Simulation summary

crystal, space group, theory, net magnetic moment [μB per atom]
Sc2WO6, P2_12_12_1, r2SCAN meta-GGA, 0.00
Zr5Te4, I4/m, r2SCAN meta-GGA, 0.00
SbO(AsO4), P2_12_12_1, r2SCAN+rVV10, 0.00
La3TaBi2Sb3, P63/mcm, r2SCAN+rVV10, 0.00
NaCuO2 (sodium cuprate(III)), Pnma, r2SCAN meta-GGA, 0.00
KNb3S6, P2_1/m, DFT (PBEsol), 0.00
MoMnB2, Amm2, r2SCAN meta-GGA, 0.00
Pd5InS, P4/mmm, r2SCAN meta-GGA, 0.00
KS2Cl7, P-1, r2SCAN meta-GGA, 0.00
La3Th, P4/mmm, r2SCAN+rVV10, 0.00
Pb3IF5, P-6m2, r2SCAN meta-GGA, 0.00
Y2AlSi2, P4/mbm, r2SCAN meta-GGA, 0.00